First-principles data

Nitrogen trapped by the tantalum vacancy in TaSi₂ (tantalum disilicide) (P6₂22) was studied in r²SCAN+rVV10 on rescaled r²SCAN geometries (remark: not checked against measurements), where its log10 of the vacancy concentration per host atom required to trap 50% of the N at 100 °C equals -14.6, its log10 of the vacancy concentration per host atom required to trap 50% of the N at 400 °C equals -8.4 and its log10 of the vacancy concentration per host atom required to trap 50% of the N at 800 °C equals -5.5. Within r²SCAN+rVV10 on rescaled r²SCAN geometries, nitrogen trapped by the niobium vacancy in NbAl₃ (niobium trialuminide) (I4/mmm) (remark: not checked against measurements) is found to have a log10 of the vacancy concentration per host atom required to trap 50% of the N at 100 °C of -19.1, a log10 of the vacancy concentration per host atom required to trap 50% of the N at 400 °C of -10.9 and a log10 of the vacancy concentration per host atom required to trap 50% of the N at 800 °C of -7.1. N trapped at a vacancy of Ti in TiC (Fm-3m) was studied in r²SCAN+rVV10 on rescaled r²SCAN geometries (remark: not checked against measurements; the lowest interstitial has a host atom off its site, which may take a high barrier to reach; in the undisturbed crystal it would dissolve less, bind to vacancies much more strongly and perhaps move faster; the lone vacancy reconstructs, with host C displaced off the lattice sites), where its log10 of the vacancy concentration per host atom required to trap 50% of the N at 100 °C equals -46.8, its log10 of the vacancy concentration per host atom required to trap 50% of the N at 400 °C equals -25.6 and its log10 of the vacancy concentration per host atom required to trap 50% of the N at 800 °C equals -15.8.